Simulation summary

Calculations on LiFeSO₄ in Cmcm, orthorhombic with r²SCAN yield a total magnetic moment per atom of 0.00 μB/atom.
With Tersoff (force field), we obtain for Ge₇Si in P3m1, trigonal a lowest zone-center optical phonon frequency (negative if imaginary) of 74.57 cm^-1.
With PET-OMat-S+D3(BJ) (machine-learned potential), we obtain for zinc germanium nitride (ZnGeN₂) in P3m1, trigonal a lowest zone-center optical phonon frequency (negative if imaginary) of 120.1 cm^-1.
With PET-OMAD-S+D3(BJ) (machine-learned potential), we obtain for CdHg2SeTe2 in P3m1 a lowest zone-center optical phonon frequency (negative if imaginary) of 11.13 cm^-1.
Calculations on 2H-tungsten ditelluride with rev-vdW-DF2 yield a mean atomic volume of 25.5 Å³ per atom.
Calculations on a sheet of InBiPI with GGA-PBEsol (remark: doubtful) yield an electron affinity χ of 4.39 eV.
Calculations on PrNi₂Si₃ in P6/mmm, hexagonal with PET-OMat-S (machine-learned potential) yield a bulk modulus B of 124 GPa.
Calculations on Na2O in Pn-3m (on the lattice of Ag2O) with RPBE yield a calculated Eg of 0.83 eV.
With SevenNet-0 (machine-learned potential), we obtain for VNbSi₄ in C2/m, monoclinic a heat of formation of -0.43 eV per atom.
With LDA, we obtain for CrTaC₂ in R3̄m, rhombohedral (remark: doubtful: it includes the strain energy of another functional's geometry) a heat of formation of -0.20 eV per atom.
Calculations on Ba₂TaTiO₆ in Fm3̄m, cubic with SevenNet-l3i5 (machine-learned potential) yield a mean atomic volume of 13.7 Å³ per atom.
With GGA-PBEsol, we obtain for lithium thiogallate (LiGaS₂) in P3m1, trigonal (remark: without LO-TO splitting) a highest Γ-point phonon frequency of 472 cm^-1.